First-principles data

Within r2SCAN, H diffusing interstitially in Ta₂N [P3̄1m] (H adjacent to 3 Ta and 1 N at the highest saddle for diffusion parallel to the (001) plane) is found to have a QTAIM atomic charge q(H) of -0.62 e and a volume of the H atom's Bader basin of 4.2 Å³.

Within r2SCAN, an O atom (neighbours Zn at 2.02 Å (which has 4 O), In at 2.10 Å (5 O), In at 2.14 Å (4 O), In at 2.21 Å (5 O); 2.66 Å from the defect) at an O vacancy (charge +1; the missing O was bonded to 3 In; nearest metals In at 1.9 Å, In at 2.0 Å, In at 2.2 Å, Zn at 3.1 Å and In at 3.2 Å) in amorphous form of InGaZnO₄ (remark: a learned potential made the glass; it may ionize in a larger cell; this form is never the stable one in HSE06) is found to have a s contribution to the local spin moment in the PAW sphere of 0.009 electrons and a p spin population ρp inside the atom's PAW sphere of 0.071 electrons.

Within LDA on r2SCAN+rVV10 geometries, the (112̄0)-plane 180° domain wall of wz-BN (inversion domain boundary of armchair type, -2% equibiaxial strain ⊥ c) (remark: not checked against measurements) is found to have a domain-wall energy of 1092.7 mJ/m² and a domain-wall motion barrier per unit wall area of 1044.4 mJ/m².

the reactant complex of the gas-phase reaction Si(CH3)2(N(CH3)2)2 + cyclo[OSiH2OSiH2OSiH2] → Si(CH3)2(N(CH3)2)(OSiH2OSiH2OSiH2N(CH3)2) (singlet; second reactant: a molecular model of a siloxane ring of three Si; surface modeled: silica) was studied in PW6B95-D3(BJ)//ωB97X-D3(BJ) (remark: not checked against measurements), where its ΔH_298 with respect to the isolated reactants equals -25.7 kJ mol⁻¹.

Within B2GP-PLYP-D3(BJ)//ωB97X-D3(BJ), the gas-phase dissociative ionization e⁻ + (CH2SiH2)3 → C3H11Si3 (SMILES [CH]1[SiH2]C[SiH2]C[SiH2]1) + H⁺ + 2 e⁻ (parent molecule: 1,3,5-trisilacyclohexane) (remark: not checked against measurements) is found to have a minimum energy thermochemically required for the reaction at 0 K of 17.70 eV.

Within transition-state theory on r2SCAN+rVV10, the reaction Hf(NEtMe)4 → C12H31HfN4* + H* (by C-H scission, with the H going to the surface's N; Hf(NEtMe)4 = tetrakis(ethylmethylamido)hafnium) on clean (100) surface of TiN (in-plane cell area 1.16 nm², pressure of the gas 10 Pa) (remark: this method missed its lab check on sticking probabilities; crowded by its periodic images; with estimated vibrations) is found to have a log10 of the attempt frequency for reaction from the adsorbed state in s⁻¹ at 250 °C of 12.8 and a decadic logarithm of the rate coefficient in s⁻¹ for reaction out of the adsorbed state at 250 °C of 2.1.

Within r2SCAN with HSE06 band edges, Hᵢ in HfZrO₄ [Cmmm] (remark: a lower state may be missing; the carriers may be the host's own; a further charge may be stable) is found to have a highest stable charge state of 1 e and a minimum stable charge state of -1 e.

a free-standing (110) film of 6 cation layers cut from tetragonal (P42/nmc) ZrO2 (indexed on a 3.6 × 3.6 × 5.2 Å cell, with 2 HF taken up on each face per 26 Å² cell) was studied in r2SCAN+rVV10 (remark: not checked against measurements), where its diagonal component of the surface stress tensor along the 5.08 Å cell edge (tension positive) equals 0.91 N/m, its surface stress ⊥ 5.08 Å cell edge (+ tensile, − compressive) equals 1.32 N/m and its magnitude of the surface shear stress along the 5.08 Å cell edge equals 0.00 N/m.

Within TASK on r2SCAN geometries, 3C-SiC (F-43m) with Ge on 3.7% of the Si sites (1.8×10²¹ cm⁻³) (periodic array of neutral dopants, at the undoped r2SCAN lattice, no spin-orbit coupling) (remark: not checked against measurements) is found to have a zone-folding-corrected conduction-band group velocity relative to the undoped band's, at the Fermi level that one electron per dopant would give of 0.99, an unfolded conduction band (CB) weight at the Fermi level for an electron density equal to the dopant density of 99 %, a Ge character of the CB (at EF for 1 e⁻ per dopant) of 2.8 % and a CB weight on replaced host atom (undoped, at EF for n = N_dopant) of 2.6 %.

Within RPBE, D022 HfGa₃ [I4/mmm] is found to have a cell length a of 3.937 Å and a lattice parameter c of 9.175 Å. Experiment gives it a = 3.881, c = 9.033 Å (D022).

Within r2SCAN ΔSCF on r2SCAN+rVV10 geometries, a surface Ga atom (bonded to O and 3 N; 1.8 Å below the surface's top heavy atom; one of 12 alike) of GaN(0001) with OH (θ = 3/4) and H₂O (θ = 1/4) coadsorbed on separate top-layer Ga atoms (remark: its lab check passed, but had no case like this; the slab has an unscreened polarization field; the surface is metastable, as it has a lower form) is found to have a Ga 2p3/2 final-state shift vs. the substrate line of 0.31 eV.

Within rev-vdW-DF2//r2SCAN+rVV10, the reaction SiH2Cl2(g) → SiH2Cl* + Cl* (dissociative adsorption; the two halves go to facing atoms of two dimer rows) at whichever two nearby dimer atoms give the lowest path (bare Si and bare Si) on clean Si(001)-2×1, strained by +3.0% in its plane (2.51 nm² cell) (remark: r2SCAN+rVV10 missed its lab check on barriers; a bare dimer is flat rather than buckled in some state; a barrierless path may exist; on this stretched face a flat dimer may be lower; the surface has already gained unpaired spins) is found to have an energy barrier measured from the adsorbed state of 0.00 eV and an Ea,overall (largest energy increase from any state to a later one) of 0.02 eV.